According to DFT-PBEsol, In3PdIrZr3 (P-6) has a density of states within about 0.2 eV of the Fermi energy of 0.446 states/eV per atom.
According to MS0, AlAu5 (P4/mmm) (+1.6% biaxial strain parallel to (001), zero out-of-plane strain) has a density of states within about 0.2 eV of the Fermi energy of 0.287 states/eV per atom, an energy difference ΔE with respect to the unstrained lattice of 7.991 meV atom⁻¹ and an average of the two in-plane principal stresses (tension taken as positive) of 4.533 GPa.
At the hybrid DFT (HSE06) level, Pd4NbTa (Cmmm) ((001) in-plane biaxial strain of -2%) shows a density of states within about 0.2 eV of the Fermi energy of 0.342 states/eV per atom, an energy difference ΔE with respect to the unstrained lattice of 19.33 meV atom⁻¹ and an average of the two in-plane principal stresses (tension taken as positive) of -10.24 GPa.
At the DFT-PBEsol level, Tl2Fe5Cr (I4/mmm) shows a density of states within about 0.2 eV of the Fermi energy of 0.793 states/eV per atom, a DOS spin polarization near EF of 6.38 %, a Hill-averaged shear modulus GH of 54.26 GPa, a Hill Young's modulus EH of 143.2 GPa, an elastic constant C11 of 234.3 GPa and an elastic constant C12 of 52.61 GPa.
According to DFT (r2SCAN), TaNiAgAl (F-43m) has a density of states within about 0.2 eV of the Fermi energy of 0.479 states/eV per atom and a mean Fermi velocity ⟨vF⟩ of 4.616 10⁵ m/s.
At the MN12-SX level, Cu2LiMg3 (P4/mmm) shows a density of states within about 0.2 eV of the Fermi energy of 0.288 states/eV per atom.
According to HSE12s, Al2MoTa2W3 (Pm) has a density of states within about 0.2 eV of the Fermi energy of 0.361 states/eV per atom.
At the AM05 level, Sn3GaAg2Ca2 (Cm) (at a pressure of 0.5 GPa) shows a density of states within about 0.2 eV of the Fermi energy of 0.379 states/eV per atom.
At the DFT (r2SCAN) level, Bi3InAg2 (Amm2) ((001) in-plane biaxial strain of +1.5%) shows a density of states within about 0.2 eV of the Fermi energy of 0.400 states/eV per atom.
According to DFT (r2SCAN), Ti5Al2C3 (R-3m) (+2% uniaxial strain along [11-20], other dimensions held) has a density of states within about 0.2 eV of the Fermi energy of 0.319 states/eV per atom, an energy difference ΔE with respect to the unstrained lattice of 5.571 meV atom⁻¹ and a uniaxial normal stress (compression negative) of 6.656 GPa.
According to DFT-PBEsol, Ni3Pt2Ag (Cm) has a density of states within about 0.2 eV of the Fermi energy of 1.479 states/eV per atom, a DOS spin polarization near EF of -66.40 % and a maximum site-projected spin moment of 0.713 μB.
At the DFT (r2SCAN) level, Al5Ni3Pt2 (P4/mmm) shows a density of states within about 0.2 eV of the Fermi energy of 0.374 states/eV per atom.
At the DFT (r2SCAN) level, AgCaGe (P6_3/mmc) shows a density of states within about 0.2 eV of the Fermi energy of 0.501 states/eV per atom.
At the revTPSS level, InSc2BSb4 (P-4m2) shows a density of states within about 0.2 eV of the Fermi energy of 0.215 states/eV per atom.
According to WC, CaLaCo4Ge4 (P4/mmm) has a density of states within about 0.2 eV of the Fermi energy of 0.710 states/eV per atom.
At the DFT (r2SCAN) level, MoTa7 (P4/mmm) ((001) in-plane biaxial strain of -1%) shows a density of states within about 0.2 eV of the Fermi energy of 1.164 states/eV per atom and an average of the two in-plane principal stresses (tension taken as positive) of -2.912 GPa.
At the hybrid DFT (HSE06) level, Sn2Ti5ZrO (Cm) shows a density of states within about 0.2 eV of the Fermi energy of 0.573 states/eV per atom.
According to DFT (r2SCAN), Pt4Pd (C2/m) (-0.5% axial strain in the [010] direction) has a density of states within about 0.2 eV of the Fermi energy of 1.792 states/eV per atom, an energy difference ΔE with respect to the unstrained lattice of 0.134 meV atom⁻¹ and a uniaxial normal stress (compression negative) of -0.888 GPa.
At the DFT-PBEsol level, GaAu2Ni3 (Cmmm) shows a density of states within about 0.2 eV of the Fermi energy of 0.545 states/eV per atom.
According to HLE17, Fe2TeSeS2 (Pm) ((100) in-plane biaxial strain of +1%) has a density of states within about 0.2 eV of the Fermi energy of 0.178 states/eV per atom.
According to MS-B86bl, AlIn3Sb4 (R-3m) has a density of states within about 0.2 eV of the Fermi energy of 0.593 states/eV per atom.
At the PBEsol+SOC level, LaMg2Ba (Fm-3m) (using the CaMg2La cell parameters) shows a density of states within about 0.2 eV of the Fermi energy of 1.050 states/eV per atom.
According to DFT-PBEsol, HfPSe (Immm) has a density of states within about 0.2 eV of the Fermi energy of 0.145 states/eV per atom.
At the SCAN level, IrRe3 (Pm-3m) ((001) in-plane biaxial strain of +1%) shows a density of states within about 0.2 eV of the Fermi energy of 0.670 states/eV per atom, a mean Fermi velocity ⟨vF⟩ of 6.049 10⁵ m/s, an energy difference ΔE with respect to the unstrained lattice of 4.673 meV atom⁻¹ and an average of the two in-plane principal stresses (tension taken as positive) of 5.658 GPa.
According to DFT (r2SCAN), Ir5CrAs (P4/mmm) has a density of states within about 0.2 eV of the Fermi energy of 0.548 states/eV per atom, a DOS spin polarization near EF of 22.61 % and a maximum site-projected spin moment of 1.834 μB.
At the DFT-PBEsol level, Al4CoGd2Si2 (I4/mmm) shows a density of states within about 0.2 eV of the Fermi energy of 0.376 states/eV per atom, a DOS spin polarization near EF of -27.22 % and a maximum site-projected spin moment of 6.830 μB.
According to DFT (r2SCAN), TiSi3NbC5 (P3m1) (+0.5% uniaxial strain along [0001]) has a density of states within about 0.2 eV of the Fermi energy of 0.291 states/eV per atom, an energy difference ΔE with respect to the unstrained lattice of 0.269 meV atom⁻¹ and a uniaxial normal stress (compression negative) of 1.743 GPa.
According to optB88-vdW, Hf3PO (Cmcm) has a density of states within about 0.2 eV of the Fermi energy of 0.538 states/eV per atom.
According to DFT (LDA), C2CuN2Se2 (C2/m) has a density of states within about 0.2 eV of the Fermi energy of 0.345 states/eV per atom and a maximum site-projected spin moment of 0.000 μB.
At the HSE06+D3(BJ) level, PtNbS2Se2 (Pm) (at a pressure of 4 GPa) shows a density of states within about 0.2 eV of the Fermi energy of 0.291 states/eV per atom.
At the DFT (LDA) level, CoB (Pnma) (+1.5% biaxial strain parallel to (100), zero out-of-plane strain) shows a density of states within about 0.2 eV of the Fermi energy of 0.206 states/eV per atom.
At the DFT (r2SCAN) level, Co4Cu2AgIr (P3m1) shows a density of states within about 0.2 eV of the Fermi energy of 0.558 states/eV per atom, a DOS spin polarization near EF of -53.00 % and a maximum site-projected spin moment of 2.033 μB.